First-principles data

Formula & Case & Functional & Remark & Result \\
\hline
amorphous SiO2 with 4.1×10¹⁴ OH/cm² & reaction OH* + nPrCOOH → C4H7O2* + H2O (nPrCOOH = butanoic acid), 10 Pa gas pressure, 1.45 nm² cell & transition-state theory on r2SCAN+rVV10 & this method missed its lab check on sticking probabilities; one patch of a glass that a learned potential made; the slab has a lower form & Arrhenius activation energy at 250 °C, relative to the adsorbed state 1.03 eV; log₁₀ of the Arrhenius prefactor for the surface reaction starting from the adsorbed state, in s⁻¹, at 250 °C 12.6; log10(k/s⁻¹) from the adsorbed state at 250 °C 2.7; log kb (base 10, backward reaction, s⁻¹) at 250 °C 7.6; log10 of the reactive sticking probability at 250 °C -4.0 \\
bare W(110) & reaction [C2H6N]* + HfCl4 → Cl* + [C2H6N]HfCl3 at a full inhibitor layer of bis(dimethylamino)dimethylsilane (bound by SiMe2(NMe2)2 → SiC4H12N* + C2H6N*; 1.3 per nm²), 1.48 nm² cell, gas at 10 Pa & transition-state theory on optB88-vdW//r2SCAN+rVV10 & not checked against measurements; with estimated vibrations & Arrhenius activation energy at 250 °C, relative to the adsorbed state 0.64 eV; log10(k/s⁻¹) from the adsorbed state at 250 °C 5.6; log kb (base 10, backward reaction, s⁻¹) at 250 °C 5.9; log10(k_des/s⁻¹) of the gaseous product at 250 °C 12.6; log10 of the reactive sticking probability at 250 °C -6.9 \\
amorphous HfO2 with 6.7×10¹⁴ OH/cm² & reaction O-H* + SiMe2(NMe2)2 → O-SiMe2(NMe2)* + HNMe2 (SiMe2(NMe2)2 = bis(dimethylamino)dimethylsilane), 10 Pa gas pressure, 1.19 nm² cell & transition-state theory on optB88-vdW//r2SCAN+rVV10 & r2SCAN+rVV10 missed its lab check on sticking probabilities; one patch of a glass that a learned potential made & Arrhenius activation energy at 250 °C, relative to the adsorbed state 0.63 eV; log10(k/s⁻¹) from the adsorbed state at 250 °C 4.9; log kb (base 10, backward reaction, s⁻¹) at 250 °C 2.1; log10 of the reactive sticking probability at 250 °C -4.1 \\
Ru(0001) (clean surface) & reaction [C6H17NSi2]H* + Hf(NMe2)4 → [C6H17NSi2]Hf(NMe2)3* + HNMe2 (Hf(NMe2)4 = tetrakis(dimethylamido)hafnium) at a full inhibitor layer of hexamethyldisilazane (bound by SiMe3(NHSiMe3) → Si2C6H18N* + ½ H2; 1.9 per nm²), 10 Pa gas pressure, 1.57 nm² cell & transition-state theory on r2SCAN+rVV10 & not checked against measurements; other bonds change too; with estimated vibrations & Arrhenius activation energy at 250 °C, relative to the adsorbed state 0.16 eV; log₁₀ of the Arrhenius prefactor for the surface reaction starting from the adsorbed state, in s⁻¹, at 250 °C 8.6; log10(k/s⁻¹) from the adsorbed state at 250 °C 7.1; log kb (base 10, backward reaction, s⁻¹) at 250 °C 4.1; EA (Arrhenius) for volatile product desorption at 250 °C 0.89 eV; log10(A_des / s⁻¹) for the gaseous product at 250 °C 18.1 \\
NH2/NH-terminated amorphous Si3N4 (4.3 NH2/nm², 4.3 NH/nm²) & reaction [C5H9O2]* + Ru(EtCp)2 → EtCp* + [C5H9O2]Ru(EtCp) (Ru(EtCp)2 = bis(ethylcyclopentadienyl)ruthenium) at a full inhibitor layer of pivalic acid (bound by tBuCOOH + NH2* → C5H9O2* + NH3; 3.4 per nm²), 10 Pa gas pressure, 1.16 nm² cell & transition-state theory on HSE06-D3(BJ)//r2SCAN+rVV10 & not checked against measurements; from a constrained structure, not a true saddle; its edge-sharing tetrahedra may be unusually reactive; one patch of a glass that a learned potential made; other bonds change too; the slab has a lower form; with estimated vibrations & Arrhenius activation energy at 250 °C, relative to the adsorbed state 9.79 eV; log10(k/s⁻¹) from the adsorbed state at 250 °C -81.4; log10 of the reactive sticking probability at 250 °C -94.6 \\
amorphous Al2O3 with 7.2×10¹⁴ OH/cm² & reaction O-H* + Mo(NMe2)4 → O-Mo(NMe2)3* + HNMe2 (Mo(NMe2)4 = tetrakis(dimethylamido)molybdenum), 10 Pa gas pressure, 1.11 nm² cell & transition-state theory on rev-vdW-DF2//r2SCAN+rVV10 & this method missed its lab check on sticking probabilities; a lower path may exist; a lower, reacted state exists; a structure isn't fully relaxed; one patch of a glass that a learned potential made; the slab has a lower form & Arrhenius activation energy at 250 °C, relative to the adsorbed state 0.08 eV; log10(k/s⁻¹) from the adsorbed state at 250 °C 11.9; log kb (base 10, backward reaction, s⁻¹) at 250 °C 12.5; log10 of the reactive sticking probability at 250 °C -0.6 \\
clean (100)-oriented TiN surface & reaction Ru(tmm)(CO)3 → Ru(tmm)(CO)2* + CO* (Ru(tmm)(CO)3 = tricarbonyl(trimethylenemethane)ruthenium) at a full inhibitor layer of aniline (bound by aniline → C6H6N* + ½ H2; 4.5 per nm²), less one molecule per cell,, 10 Pa gas pressure, 1.78 nm² cell & transition-state theory on rev-vdW-DF2//r2SCAN+rVV10 & not checked against measurements; from a constrained structure, not a true saddle; with estimated vibrations & Arrhenius activation energy at 250 °C, relative to the adsorbed state 0.83 eV; log10(k/s⁻¹) from the adsorbed state at 250 °C 5.1; log kb (base 10, backward reaction, s⁻¹) at 250 °C 8.8; log10(forward TOF / s⁻¹) at 250 °C, without the back reaction -8.5 \\
Mo(110) (clean surface) & reaction MoOCl4 → MoCl4* + O* at a full inhibitor layer of aniline (bound by aniline → C6H6N* + ½ H2; 2.6 per nm²), 10 Pa gas pressure, 1.54 nm² cell & transition-state theory on optB88-vdW//r2SCAN+rVV10 & not checked against measurements; each molecule is taken to wait as the bound ion; from a constrained structure, not a true saddle; the adsorbed precursor is ionized, so this holds only at about one per cell; with estimated vibrations & Arrhenius activation energy at 400 °C, relative to the adsorbed state 1.73 eV; log10(k/s⁻¹) from the adsorbed state at 400 °C -0.8; log10(forward TOF / s⁻¹) at 400 °C, without the back reaction -0.8 \\
Cu(111) (clean surface) & reaction SiMe3(OMe) → C4H11OSi* + H* (by C-H scission; SiMe3(OMe) = methoxytrimethylsilane), 10 Pa gas pressure, 0.88 nm² cell & transition-state theory on r2SCAN+rVV10 & this method missed its lab check on sticking probabilities & Arrhenius activation energy at 250 °C, relative to the adsorbed state 1.07 eV; log₁₀ of the Arrhenius prefactor for the surface reaction starting from the adsorbed state, in s⁻¹, at 250 °C 12.2; log10(k/s⁻¹) from the adsorbed state at 250 °C 1.9; log kb (base 10, backward reaction, s⁻¹) at 250 °C 5.0; log10 of the reactive sticking probability at 250 °C -9.4 \\